Computed values

crystal  case  functional  remark  result
inward hopping of O at the Ir (100) facet  O areal density 1.7 nm⁻², initial state: most stable surface site, final state: most stable subsurface site no deeper than 2.15 Å  BEEF-vdW + harmonic transition-state theory on rescaled rev-vdW-DF2 geometries and vibrations  the same calculation in rev-vdW-DF2 missed its lab check; the real surface reconstructs, unlike this one  log10 k (k in s⁻¹) at 200 °C -22.3; log10 k (k in s⁻¹) at 300 °C -16.2; log10 k (k in s⁻¹) at 400 °C -11.9
amorphous HfAl2O5  reaction Al-O + H2 → Al-H + H-O of one molecule with one Al-O bond, at one 1.79 Å bond picked as typical, with the attacked Al bonded to 4 O, and the leaving O to 1 Al and 2 Hf at angles of 120° and 128° to the bond  transition-state theory on r²SCAN+rVV10  not checked against measurements; a learned potential made the glass; other bonds change too; may be several orders of magnitude too high; the search is unsure in glasses with a metal; the attacked bond doesn't fully break; no tunnelling or back reaction  log10 of the reaction rate constant k in s⁻¹ at 25 °C, starting from the molecular precursor state beside the bond -25.4; log10 of the number of reactions per bond per second at 25 °C when equilibrated with the gas at 1 bar -37.2
Cl diffusion into the Si-terminated C54-TiSi₂(111) surface  axes a < b < c, 1.5 Cl atoms/nm², from its most stable site on the surface to that 2.15 to 4.3 Å deep  RPBE + harmonic transition-state theory on rescaled rev-vdW-DF2 geometries and vibrations  not checked against measurements; the clean surface is partly reconstructed; the saddle leads to a state with a displaced host atom  log10 k (k in s⁻¹) at 200 °C -42.7; log10 k (k in s⁻¹) at 300 °C -33.2; log10 k (k in s⁻¹) at 400 °C -26.4
glassy GeSe₂  reaction Ge-Se + H2S → Ge-SH + H-Se of one molecule with one Ge-Se bond, one scissile bond of 2.44 Å selected for a low-lying transition state, with 2 Se around the target Ge and 2 Ge around the leaving Se, whose other bond is at 94° to it  transition-state theory on r²SCAN+rVV10  not checked against measurements; a learned potential made the glass; may be several orders of magnitude too high; the attacked bond doesn't fully break; no tunnelling or back reaction  log10 of the reaction rate constant k in s⁻¹ at 25 °C, starting from the molecular precursor state beside the bond 5.2; log10 of the number of reactions per bond per second at 25 °C when equilibrated with the gas at 1 bar -1.6
inward hopping of N at the Mo (111) facet  adsorbed nitrogen at 5.8 atoms per nm² (3 per cell), only the most loosely bound atom below the surface, moving from its most favorable site at most 2.15 Å deep to the most favorable one between 2.15 and 4.3 Å deep  rev-vdW-DF2 + harmonic transition-state theory  not checked against measurements  log10 k (k in s⁻¹) at 200 °C -3.5; log10 k (k in s⁻¹) at 300 °C -0.6; log10 k (k in s⁻¹) at 400 °C 1.4
glassy GeSe  reaction Ge-Se + CH3OH → Ge-OCH3 + H-Se of one molecule with one Ge-Se bond, one selected typical bond of 2.4 Å, first shell of 2 Se and 2 Ge around the attacked Ge and 2 Ge around the departing Se, whose bond angle is 96°  transition-state theory on r²SCAN+rVV10  not checked against measurements; a learned potential made the glass; may be several orders of magnitude too high; no tunnelling or back reaction  log10 of the reaction rate constant k in s⁻¹ at 25 °C, starting from the molecular precursor state beside the bond -37.1; log10 of the number of reactions per bond per second at 25 °C when equilibrated with the gas at 1 bar -37.1
amorphous Al3O3N  reaction Al-O + H2 → Al-H + H-O of one molecule with one Al-O bond, at one 1.74 Å bond picked for a low transition state, with the attacked Al bonded to 3 O and 1 N, and the leaving O to 3 Al at angles of 117° and 126° to the bond  transition-state theory on r²SCAN+rVV10  not checked against measurements; a learned potential made the glass; may be several orders of magnitude too high; the search is unsure in glasses with a metal; the attacked bond doesn't fully break; no tunnelling or back reaction  log10 of the reaction rate constant k in s⁻¹ at 25 °C, starting from the molecular precursor state beside the bond 1.2; log10 of the number of reactions per bond per second at 25 °C when equilibrated with the gas at 1 bar -16.6
inward diffusion of N at the ferromagnetic Co(0001) surface  the most weakly bound atom of an adsorbed layer of 10.5 N atoms/nm² (5 per cell), with the others left on the surface, from its most stable site up to 2.15 Å deep to that 2.15 to 4.3 Å deep  RPBE + harmonic transition-state theory on rescaled rev-vdW-DF2 geometries and vibrations  not checked against measurements; metastable, as a structure with another adatom moved lies lower  log10 k (k in s⁻¹) at 200 °C 0.0; log10 k (k in s⁻¹) at 300 °C 2.3; log10 k (k in s⁻¹) at 400 °C 3.9
diffusion of H toward the bulk at the Si/Ti-terminated Ti₅Si₃(0001) surface  2.1 H/nm², most stable subsurface site at depth ≤ 2.15 Å → most stable site at depth 2.15–4.3 Å, no tunneling correction  rev-vdW-DF2 + harmonic transition-state theory  not checked against measurements  log10 k (k in s⁻¹) at 200 °C 8.3; log10 k (k in s⁻¹) at 300 °C 9.1; log10 k (k in s⁻¹) at 400 °C 9.7
inward hopping of Cl at the Cu (100) facet  θ = 1.7 Cl atoms nm⁻², penetration from the preferred surface site to the preferred site 2.15–4.3 Å deep  BEEF-vdW + harmonic transition-state theory on rescaled rev-vdW-DF2 geometries and vibrations  not checked against measurements; a lower route may have been missed; the saddle leads to a state with a displaced host atom  log10 k (k in s⁻¹) at 200 °C -46.2; log10 k (k in s⁻¹) at 300 °C -36.2; log10 k (k in s⁻¹) at 400 °C -29.1
penetration of atomic nitrogen into the silicon-terminated (101̄2) surface of TaSi₂  θ_N = 4.9 nm⁻² (5 atoms/cell), least-bound adatom, IS: lowest on-surface minimum, FS: lowest subsurface minimum at depth ≤ 2.15 Å, rest of the adlayer still adsorbed  rev-vdW-DF2 + harmonic transition-state theory  not checked against measurements  log10 k (k in s⁻¹) at 200 °C 2.9; log10 k (k in s⁻¹) at 300 °C 4.6; log10 k (k in s⁻¹) at 400 °C 5.9
glassy InGaZnO₄  reaction Zn-O + H2S → Zn-SH + H-O of one molecule with one Zn-O bond, at one 1.97 Å bond picked for a low transition state and for a low product, with the attacked Zn bonded to 4 O, and the leaving O to 2 Zn and 2 In at angles of 84°, 113° and 166° to the bond  transition-state theory on r²SCAN+rVV10  not checked against measurements; a learned potential made the glass; other bonds change too; the search is unsure in glasses with a metal; includes the molecule's move from another atom, where it may react more easily; the attacked bond doesn't fully break; no tunnelling or back reaction  log10 of the reaction rate constant k in s⁻¹ at 400 °C, starting from the molecular precursor state beside the bond 11.9; log10 of the reaction rate constant k in s⁻¹ at 900 °C, starting from the molecular precursor state beside the bond 12.3
outward diffusion of B at the ferromagnetic Ni(111) surface  2.1 B atoms/nm², from its most stable site up to 2.15 Å deep to that on the surface  r²SCAN+rVV10 + harmonic transition-state theory on rescaled rev-vdW-DF2 geometries and vibrations  not checked against measurements  log10 k (k in s⁻¹) at 200 °C -2.1; log10 k (k in s⁻¹) at 300 °C 0.6; log10 k (k in s⁻¹) at 400 °C 2.5
penetration of atomic fluorine into the aluminum-terminated (110) surface of Al₃Ti  θ_F = 5.7 nm⁻² (4 atoms/cell), least-bound adatom, IS: lowest on-surface minimum, FS: lowest subsurface minimum at depth ≤ 2.15 Å, rest of the adlayer still adsorbed  r²SCAN+rVV10 + harmonic transition-state theory on rescaled rev-vdW-DF2 geometries and vibrations  not checked against measurements; a lower route may have been missed  log10 k (k in s⁻¹) at 200 °C -19.5; log10 k (k in s⁻¹) at 300 °C -13.9; log10 k (k in s⁻¹) at 400 °C -9.9
inward hopping of N at the Ru (101̄1) facet  θ_N = 4.5 nm⁻² (3 atoms/cell), least-bound adatom, IS: lowest on-surface minimum, FS: lowest subsurface minimum at depth ≤ 2.15 Å, rest of the adlayer still adsorbed  rev-vdW-DF2 + harmonic transition-state theory  not checked against measurements  log10 k (k in s⁻¹) at 200 °C -5.5; log10 k (k in s⁻¹) at 300 °C -2.2; log10 k (k in s⁻¹) at 400 °C 0.0
inward hopping of O atoms at the stepped (211) facet of Rh  adsorbed oxygen at 5.6 atoms per nm² (4 per cell), only the most loosely bound atom below the surface, moving from its most favorable site at most 2.15 Å deep to the most favorable one between 2.15 and 4.3 Å deep  RPBE + harmonic transition-state theory on rescaled rev-vdW-DF2 geometries and vibrations  not checked against measurements  log10 k (k in s⁻¹) at 200 °C -6.1; log10 k (k in s⁻¹) at 300 °C -2.8; log10 k (k in s⁻¹) at 400 °C -0.4
inward diffusion of F at the Al-terminated θ-CuAl2(001) surface  the most weakly bound atom of an adsorbed layer of 9.6 F atoms/nm² (7 per cell), with the others left on the surface, from its most stable site on the surface to that up to 2.15 Å deep  RPBE + harmonic transition-state theory on rescaled rev-vdW-DF2 geometries and vibrations  not checked against measurements; the layer reconstructs the surface, and other reconstructions may be lower; a whole plane shifted sideways, so it may depend on the slab's size; the saddle leads to a state with a displaced host atom  log10 k (k in s⁻¹) at 200 °C -3.3; log10 k (k in s⁻¹) at 300 °C -0.4; log10 k (k in s⁻¹) at 400 °C 1.5
penetration of atomic nitrogen into the silicon-terminated (112) surface of tetragonal-phase WSi₂  θ_N = 9.7 nm⁻² (8 atoms/cell), least-bound adatom, IS: lowest on-surface minimum, FS: lowest subsurface minimum at depth ≤ 2.15 Å, rest of the adlayer still adsorbed  RPBE + harmonic transition-state theory on rescaled rev-vdW-DF2 geometries and vibrations  not checked against measurements; the layer reconstructs the surface, and other reconstructions may be lower; metastable, as a structure with one of the layer's atoms under the surface lies lower; the highest saddle may be that of a move along the surface  log10 k (k in s⁻¹) at 200 °C -1.4; log10 k (k in s⁻¹) at 300 °C 1.1; log10 k (k in s⁻¹) at 400 °C 2.9
a-SiOₓ (x = 1.75, Si₄₀O₇₀ model)  reaction Si-O + HBr → Si-Br + H-O of one molecule with one Si-O bond, for one representative 1.63 Å Si–O bond, attacked Si coordinated by 4 O, leaving O by 2 Si, Si–O–Si angle 137°  transition-state theory on r²SCAN+rVV10  not checked against measurements; the glass is a bond-switching model; may be several orders of magnitude too high; rough, as the saddle's unstable mode wasn't resolved; no tunnelling or back reaction  log10 of the reaction rate constant k in s⁻¹ at 25 °C, starting from the molecular precursor state beside the bond -17.2; log10 of the number of reactions per bond per second at 25 °C when equilibrated with the gas at 1 bar -22.6
outdiffusion of carbon at the ZrSi₂(021) surface with Si termination  c shortest, b longest, 1.6 C atoms per nm², from the ground-state site at most 2.58 Å deep up to the ground-state surface site  RPBE + harmonic transition-state theory on rescaled rev-vdW-DF2 geometries and vibrations  not checked against measurements; a host atom moved far off its site  log10 k (k in s⁻¹) at 200 °C 2.7; log10 k (k in s⁻¹) at 300 °C 4.5; log10 k (k in s⁻¹) at 400 °C 5.8
glassy Hf₂Si₂O₅N₂  reaction Si-N + H2 → Si-H + H-N of one molecule with one Si-N bond, attack on Si bonded to 2 O and 2 N, at one 1.71 Å bond chosen for a low-energy TS, the leaving N linked to 1 Si and 3 Hf with angles of 84°, 123° and 134° to that bond  transition-state theory on r²SCAN+rVV10  not checked against measurements; a learned potential made the glass; other bonds change too; the search is unsure in glasses with a metal; rough, as the saddle's unstable mode wasn't resolved; the attacked bond doesn't fully break; a higher saddle may lie on the way; no tunnelling or back reaction  log10 of the reaction rate constant k in s⁻¹ at 400 °C, starting from the molecular precursor state beside the bond 2.6; log10 of the number of reactions per bond per second at 400 °C when equilibrated with the gas at 1 bar -4.6; log10 of the reaction rate constant k in s⁻¹ at 900 °C, starting from the molecular precursor state beside the bond 6.7; log10 of the number of reactions per bond per second at 900 °C when equilibrated with the gas at 1 bar 0.1
outward diffusion of F at the Co/Si-terminated CoSi2(110) surface  the most weakly bound atom of an adsorbed layer of 4.9 F atoms/nm² (4 per cell), with the others left on the surface, from its most stable site 2.15 to 4.3 Å deep to that up to 2.15 Å deep  rev-vdW-DF2 + harmonic transition-state theory  not checked against measurements; metastable, as a structure with another adatom moved lies lower  log10 k (k in s⁻¹) at 200 °C 4.6; log10 k (k in s⁻¹) at 300 °C 6.1; log10 k (k in s⁻¹) at 400 °C 7.1
outward diffusion of H at the Sc-terminated ScSi(010) surface  axes c < a < b, the most weakly bound atom of an adsorbed layer of 10.3 H atoms/nm² (6 per cell), with the others left on the surface, from its most stable site up to 2.15 Å deep to that on the surface, no tunneling  rev-vdW-DF2 + harmonic transition-state theory  not checked against measurements  log10 k (k in s⁻¹) at 200 °C 8.4; log10 k (k in s⁻¹) at 300 °C 9.2; log10 k (k in s⁻¹) at 400 °C 9.8
SiCO glass without hydrogen (carbon content 9 at.%, represented by Si₄₂C₁₀O₆₄)  reaction Si-O + CH3OH → Si-OCH3 + H-O of one molecule with one Si-O bond, one scissile bond of 1.67 Å selected for a low-lying transition state, with 4 O around the target Si and 2 Si around the leaving O, whose other bond is at 158° to it  transition-state theory on r²SCAN+rVV10  not checked against measurements; the glass is a bond-switching model; other bonds change too; may be several orders of magnitude too high; includes the molecule's move from another atom, where it may react more easily; no tunnelling or back reaction  log10 of the reaction rate constant k in s⁻¹ at 25 °C, starting from the molecular precursor state beside the bond 2.8